At the DFT (LDA) level, cubic rubidium sulfide (pressurized to 8 GPa) (remark: without LO-TO splitting) shows a highest zone-center phonon of 241 cm-1.
At the DFT-PBEsol level, AlAsIn2Sb2 (space group I-4m2) (remark: without LO-TO splitting) shows a highest zone-center phonon of 316 cm-1.
According to DFT-PBEsol, NiP4Si3 (space group I-42m) (+2% (001) biaxial strain) (remark: without LO-TO splitting) has a highest zone-center phonon of 483 cm-1.
According to DFT-PBEsol, Li2NaSb (space group Fm-3m) (remark: without LO-TO splitting) has a highest zone-center phonon of 303 cm-1.